Calculated properties

formula; system; theory; volumetric change [%]
wurtzite zinc oxide; pressurized to 4 GPa; DFT-PBEsol; -2.542